Task: estimate the r2SCAN result for K3NaCe2O6 [C2/m].
Answer: hole eff. mass (8° from bc-plane normal) 5.2 m₀, m_h* along b 5.4 m₀ and hole mass 8° off the c-axis 19 m₀

Task: estimate the r2SCAN+U result for BiFeO(AsO4) [P-1].
Answer: hole effective mass m_h* at 2° to the [1−1−1] axis 48 m₀